Computed values

r²SCAN run on Ag3S8TeY3 in R-3m, No. 166 finished: B/G ratio = 3.48, speed of sound (longitudinal) = 4.18 km/s, speed of sound (transverse waves) = 1.91 km/s, mean sound velocity v_m = 2.15 km/s, T_Debye = 226 K, minimum lattice contribution to the thermal conductivity = 0.55 W/m·K
r²SCAN run on CuPd3Si2Sr2 in P3m1, No. 156 (remark: metallic, and in good metals electrons carry most of the heat) finished: B/G ratio = 2.60, speed of sound (longitudinal) = 4.28 km/s, speed of sound (transverse waves) = 2.16 km/s, mean sound velocity v_m = 2.42 km/s, T_Debye = 262 K, minimum lattice contribution to the thermal conductivity = 0.63 W/m·K
r2SCAN+rVV10 run on γ′-GaSe in R-3m, No. 166 finished: B/G ratio = 1.59, speed of sound (longitudinal) = 3.41 km/s, speed of sound (transverse waves) = 2.00 km/s, mean sound velocity v_m = 2.21 km/s, T_Debye = 226 K, minimum lattice contribution to the thermal conductivity = 0.49 W/m·K; vs measured: GaSe (hexagonal, P63/mmc): Debye temperature 190 K (0 K)
r²SCAN run on OPb3Zr5 in P63/mcm, No. 193 (remark: metallic, and in good metals electrons carry most of the heat) finished: B/G ratio = 2.44, speed of sound (longitudinal) = 4.32 km/s, speed of sound (transverse waves) = 2.22 km/s, mean sound velocity v_m = 2.49 km/s, T_Debye = 271 K, minimum lattice contribution to the thermal conductivity = 0.65 W/m·K
r²SCAN run on Au3Cu2Zn2 in C2/m, No. 12 (remark: metallic, and in good metals electrons carry most of the heat) finished: B/G ratio = 4.07, speed of sound (longitudinal) = 3.66 km/s, speed of sound (transverse waves) = 1.57 km/s, mean sound velocity v_m = 1.78 km/s, T_Debye = 214 K, minimum lattice contribution to the thermal conductivity = 0.62 W/m·K
r²SCAN run on SnTiY in P4/nmm, No. 129 (remark: metallic, and in good metals electrons carry most of the heat) finished: B/G ratio = 1.81, speed of sound (longitudinal) = 4.89 km/s, speed of sound (transverse waves) = 2.76 km/s, mean sound velocity v_m = 3.07 km/s, T_Debye = 316 K, minimum lattice contribution to the thermal conductivity = 0.69 W/m·K
r²SCAN run on TiTaFe2 in Fm-3m (remark: metallic, and in good metals electrons carry most of the heat) finished: B/G ratio = 1.86, speed of sound (longitudinal) = 5.32 km/s, speed of sound (transverse waves) = 2.98 km/s, mean sound velocity v_m = 3.32 km/s, T_Debye = 412 K, minimum lattice contribution to the thermal conductivity = 1.1 W/m·K
r²SCAN run on Ca3Ni2Ge4 in C2/m (remark: metallic, and in good metals electrons carry most of the heat) finished: B/G ratio = 1.69, speed of sound (longitudinal) = 4.97 km/s, speed of sound (transverse waves) = 2.86 km/s, mean sound velocity v_m = 3.18 km/s, T_Debye = 351 K, minimum lattice contribution to the thermal conductivity = 0.82 W/m·K
r²SCAN run on AlS8Ti4 in F-43m, No. 216 finished: B/G ratio = 1.85, speed of sound (longitudinal) = 6.21 km/s, speed of sound (transverse waves) = 3.48 km/s, mean sound velocity v_m = 3.87 km/s, T_Debye = 431 K, minimum lattice contribution to the thermal conductivity = 1.0 W/m·K
r²SCAN run on La2Pd3AuGe4 in P-4m2 (remark: metallic, and in good metals electrons carry most of the heat) finished: B/G ratio = 2.75, speed of sound (longitudinal) = 4.32 km/s, speed of sound (transverse waves) = 2.14 km/s, mean sound velocity v_m = 2.40 km/s, T_Debye = 264 K, minimum lattice contribution to the thermal conductivity = 0.65 W/m·K
r2SCAN+U run on β-BaO14P4V2 finished: B/G ratio = 1.29, speed of sound (longitudinal) = 5.78 km/s, speed of sound (transverse waves) = 3.57 km/s, mean sound velocity v_m = 3.94 km/s, T_Debye = 491 K, minimum lattice contribution to the thermal conductivity = 1.3 W/m·K
r2SCAN+rVV10 run on AuCu2F8 in P-1, No. 2 finished: B/G ratio = 3.11, speed of sound (longitudinal) = 3.28 km/s, speed of sound (transverse waves) = 1.55 km/s, mean sound velocity v_m = 1.75 km/s, T_Debye = 223 K, minimum lattice contribution to the thermal conductivity = 0.65 W/m·K
r2SCAN+rVV10 run on Bi8Se9 in R-3m (remark: metallic, and in good metals electrons carry most of the heat) finished: B/G ratio = 1.75, speed of sound (longitudinal) = 2.80 km/s, speed of sound (transverse waves) = 1.60 km/s, mean sound velocity v_m = 1.77 km/s, T_Debye = 170 K, minimum lattice contribution to the thermal conductivity = 0.35 W/m·K
r²SCAN run on Mn3Se6Ti in R3, No. 146 (remark: metallic, and in good metals electrons carry most of the heat) finished: B/G ratio = 2.77, speed of sound (longitudinal) = 4.38 km/s, speed of sound (transverse waves) = 2.17 km/s, mean sound velocity v_m = 2.43 km/s, T_Debye = 261 K, minimum lattice contribution to the thermal conductivity = 0.63 W/m·K
r2SCAN+rVV10 run on Bi2Se5Sn2 in P-3m1, No. 164 finished: B/G ratio = 1.66, speed of sound (longitudinal) = 3.21 km/s, speed of sound (transverse waves) = 1.85 km/s, mean sound velocity v_m = 2.06 km/s, T_Debye = 201 K, minimum lattice contribution to the thermal conductivity = 0.42 W/m·K
r²SCAN run on Ga2LaSb in P4/mmm, No. 123 (remark: metallic, and in good metals electrons carry most of the heat) finished: B/G ratio = 1.58, speed of sound (longitudinal) = 4.00 km/s, speed of sound (transverse waves) = 2.34 km/s, mean sound velocity v_m = 2.60 km/s, T_Debye = 267 K, minimum lattice contribution to the thermal conductivity = 0.58 W/m·K
r²SCAN run on AlBaMg3 in P21/m, No. 11 (remark: metallic, and in good metals electrons carry most of the heat) finished: B/G ratio = 1.56, speed of sound (longitudinal) = 4.32 km/s, speed of sound (transverse waves) = 2.54 km/s, mean sound velocity v_m = 2.81 km/s, T_Debye = 273 K, minimum lattice contribution to the thermal conductivity = 0.56 W/m·K
r²SCAN run on WO3 in Pbcm finished: B/G ratio = 2.26, speed of sound (longitudinal) = 6.09 km/s, speed of sound (transverse waves) = 3.22 km/s, mean sound velocity v_m = 3.59 km/s, T_Debye = 444 K, minimum lattice contribution to the thermal conductivity = 1.2 W/m·K; vs measured: WO3 (phase not stated): Debye temperature 380 K (1 to 55 K, calorimetric, heat capacity)
r²SCAN run on MgSiYb in Pnma, No. 62 (remark: metallic, and in good metals electrons carry most of the heat) finished: B/G ratio = 1.31, speed of sound (longitudinal) = 4.51 km/s, speed of sound (transverse waves) = 2.77 km/s, mean sound velocity v_m = 3.06 km/s, T_Debye = 326 K, minimum lattice contribution to the thermal conductivity = 0.72 W/m·K
r²SCAN run on MoTa3W in P-1, No. 2 (remark: metallic, and in good metals electrons carry most of the heat) finished: B/G ratio = 3.10, speed of sound (longitudinal) = 4.57 km/s, speed of sound (transverse waves) = 2.17 km/s, mean sound velocity v_m = 2.44 km/s, T_Debye = 283 K, minimum lattice contribution to the thermal conductivity = 0.75 W/m·K
r²SCAN run on CP3S3Y8 in R-3m, No. 166 (remark: metallic, and in good metals electrons carry most of the heat) finished: B/G ratio = 1.47, speed of sound (longitudinal) = 6.11 km/s, speed of sound (transverse waves) = 3.65 km/s, mean sound velocity v_m = 4.04 km/s, T_Debye = 424 K, minimum lattice contribution to the thermal conductivity = 0.93 W/m·K
r²SCAN run on Pd4Y5Zn in P4/mmm, No. 123 (remark: metallic, and in good metals electrons carry most of the heat) finished: B/G ratio = 2.74, speed of sound (longitudinal) = 4.28 km/s, speed of sound (transverse waves) = 2.12 km/s, mean sound velocity v_m = 2.38 km/s, T_Debye = 255 K, minimum lattice contribution to the thermal conductivity = 0.61 W/m·K
r²SCAN run on AgAlMgSc in F-43m, No. 216 (remark: metallic, and in good metals electrons carry most of the heat) finished: B/G ratio = 2.06, speed of sound (longitudinal) = 5.27 km/s, speed of sound (transverse waves) = 2.86 km/s, mean sound velocity v_m = 3.19 km/s, T_Debye = 357 K, minimum lattice contribution to the thermal conductivity = 0.86 W/m·K
r2SCAN+rVV10 run on Ba2CaGa2P4 in C2/m, No. 12 finished: B/G ratio = 1.68, speed of sound (longitudinal) = 4.62 km/s, speed of sound (transverse waves) = 2.66 km/s, mean sound velocity v_m = 2.96 km/s, T_Debye = 302 K, minimum lattice contribution to the thermal conductivity = 0.65 W/m·K